DFT results

Crystal  Symmetry  Case  Theory  Result
CeSn3  Pm-3m  (110) surface, ending in half a plane of Sn over CeSn  DFT-r2SCAN  outer atoms move out from slab middle (Sn) -0.20 Å
monoclinic IrP₂(100) surface  P2₁/c  terminated by P over Ir  DFT-r2SCAN  outer atoms move out from slab middle (P) -0.17 Å
hexagonal Nb₃NiSe₆(0001) surface  P6₃22  terminated by half a layer of Ni over 3 Se  DFT-r2SCAN  outer atoms move out from slab middle (Ni) -0.54 Å
orthorhombic ZnCa₂Si₃(111) surface  Fmmm  terminated by 2 Si over 2 Ca  DFT-r2SCAN  outer atoms move out from slab middle (Si) -0.09 Å
hexagonal Ba₅As₃(101̄1) surface  P6₃/mcm  terminated by Ba over As  r²SCAN+rVV10  outer atoms move out from slab middle (Ba) -0.58 Å
cubic RuMn(111) surface  Pm3̄m  terminated by half a layer of Ru over Mn  DFT-r2SCAN  outer atoms move out from slab middle (Ru) -0.38 Å
tetragonal CsBrF(001) surface  I4/mmm  terminated by F over Cs  r²SCAN+rVV10  outer atoms move out from slab middle (F) -0.01 Å
marcasite-type RuAs₂(010) surface  Pnnm  terminated by As over Ru  DFT-r2SCAN  outer atoms move out from slab middle (As) 0.04 Å